Calculated properties

- Y<sub>5</sub>Te (P4/mmm, tetragonal): r2SCAN meta-GGA volume-normalised absorption cross-section of a small spherical particle in water over 400–700 nm 22 μm²/μm³, volume-normalised absorption cross-section of a small spherical particle in water over 700–1350 nm 6.8 μm²/μm³
- Tl2CN2 (P-1): r2SCAN+rVV10 6s orbital population per Tl atom (occupied states) 1.7, Tl 6s-band center vs. VBM (occupied states) -4.28 eV, 6p orbital population per Tl atom (occupied states) 0.9, Tl 6p-band center vs. VBM (occupied states) -3.75 eV, 2p orbital population per C atom (occupied states) 1.9, C 2p-band center vs. VBM (occupied states) -5.25 eV
- LiEuVF<sub>6</sub> (C2/c, monoclinic): r2SCAN+U atomic volume 13.3 Å3/atom
- ordered Ba<sub>0.5</sub>Sr<sub>0.5</sub>CrO<sub>4</sub> (R-3, rhombohedral): r2SCAN meta-GGA rigidity modulus 18.6 GPa, Young modulus 49.4 GPa, ν 0.33, crystallographic density D<sub>x</sub> 4.13 g cm⁻³, bulk modulus of elasticity 46.3 GPa, universal elastic anisotropy (A<sub>U</sub>) 2.3
- KNp<sub>4</sub>O<sub>12</sub> (Im-3m, cubic): r2SCAN meta-GGA atomic volume 16.8 Å3/atom
- FrRb<sub>2</sub>F<sub>3</sub> (Immm, orthorhombic): r2SCAN meta-GGA average electron effective mass 0.42 mₑ
- ScHf<sub>3</sub>Pd<sub>4</sub> (Pm, monoclinic): r2SCAN meta-GGA average atomic basin volume of scandium from Bader analysis 11.0 Å3, average atomic basin volume of hafnium from Bader analysis 14.7 Å3, average atomic basin volume of palladium from Bader analysis 23.3 Å3
- Pd4PtAu7 (P-3m1): r2SCAN meta-GGA average partial charge on palladium by Bader partitioning 0.04 e, average partial charge on platinum by Bader partitioning -0.07 e, average partial charge on gold by Bader partitioning -0.02 e
- Th<sub>2</sub>NpN<sub>5</sub> (C2/c, monoclinic): r2SCAN meta-GGA 5f orbital population per Np atom (occupied states) 3.8, Np 5f-band center vs. VBM (occupied states) -1.73 eV, 2p orbital population per N atom (occupied states) 3.7, N 2p-band center vs. VBM (occupied states) -2.21 eV
- CsSiBO<sub>4</sub> (Pna2<sub>1</sub>, orthorhombic): r2SCAN meta-GGA E<sub>hull</sub> 19 meV atom⁻¹, cohesive energy 5.99 eV atom⁻¹, crystallographic density D<sub>x</sub> 4.16 g cm⁻³
- Sr<sub>2</sub>NpTiO<sub>6</sub> (C2/m, monoclinic): r2SCAN+U ΔE<sub>f</sub> -3.40 eV atom⁻¹
- Sr2YBiO6 (P21/c): r2SCAN meta-GGA principal component of the electric field gradient at the strontium site -5.11 ×10²¹ V/m², η<sub>Q</sub>(Sr) 0.07, magnitude of C<sub>Q</sub>(Sr) 37.7 MHz, position of the highest-frequency peak in the strontium NQR spectrum 6.27 MHz, principal component of the electric field gradient at the yttrium site 1.33 ×10²¹ V/m², η<sub>Q</sub>(Y) 0.57
- Pd4Pt2Au (C2/m): r2SCAN meta-GGA Pd 4d contribution to N(E<sub>F</sub>) in states per eV per Pd atom 1.40, Pt 5d contribution to N(E<sub>F</sub>) in states per eV per Pt atom 1.81, Au 5d contribution to N(E<sub>F</sub>) in states per eV per Au atom 0.43
- Cu2InAlS4 (I-4): r2SCAN meta-GGA ab-plane hole mass 1.6 mₑ, hole effective mass along [001] 1.3 mₑ
- AmCdBi<sub>2</sub> (I4/mmm, tetragonal): r2SCAN+rVV10 net spin moment 0.00 μB/atom
- Ca5Rh2Au2 (Cmce): r2SCAN meta-GGA ω<sub>p</sub> 2.17 eV, rms Fermi velocity ⟨v_F²⟩^(1/2) 3.12 ×10⁵ m/s, resistivity–mean free path product (ρλ) 35.8 ×10⁻¹⁶ Ω m², smallest principal plasma frequency 2.04 eV, Drude plasma energy (maximum over directions) 2.37 eV, best-axis ρλ 34.9 ×10⁻¹⁶ Ω m²